DFT results

| compound | space group | case | theory | strain along the (001) plane normal [%] |
|---|---|---|---|---|
| Ni5Pd3 | I4/mmm | (001) plane strained biaxially by -0.5% | PBE | 0.680 |